Calculated properties

## pair of bare Ru(0001) and, as its reference, amorphous SiO2 with 4.1 OH/nm², initial uptake of RuO4 after the inhibitor thiophene (100 Pa; a full layer wherever it stays), precursor at 10 Pa
transition-state theory on optB88-vdW//r2SCAN+rVV10 (no better than guessing on published processes) results
remark: r2SCAN+rVV10 missed its lab check on sticking probabilities; first steps on ideal surfaces, not a film's selectivity; one patch of a glass that a learned potential made; the limits are for a further step that takes 1 s or no time; the slab has a lower form; this approach missed its lab check on selectivity; uptake on Ru(0001) may be too high
lower bound on the base-10 logarithm of the uptake rate on Ru(0001) relative to SiO2 at 150 °C: 10.1
lower bound on the base-10 logarithm of the uptake rate on Ru(0001) relative to SiO2 at 250 °C: 9.0
lower bound on the base-10 logarithm of the uptake rate on Ru(0001) relative to SiO2 at 350 °C: 8.2
upper estimate of log10 of the uptake rate on Ru(0001) relative to SiO2 at 150 °C: 22.2
upper estimate of log10 of the uptake rate on Ru(0001) relative to SiO2 at 250 °C: 21.1
upper estimate of log10 of the uptake rate on Ru(0001) relative to SiO2 at 350 °C: 20.3